We ran r2SCAN + spin-orbit coupling on electrons in Y2BeO4 (space group Pnma) and found that its thermopower at 600 K for a doping level of 1e+21 cm⁻³ is -45 μV K⁻¹. When p-type carriers in calcium metaborate(I) is calculated with HSE06 + spin-orbit coupling, the (PF/τ)_max (300 K) is 11 ×10¹⁰ W/(m K² s), the (PF/τ)_max (600 K) is 22 ×10¹⁰ W/(m K² s) and the (PF/τ)_max (900 K) is 26 ×10¹⁰ W/(m K² s).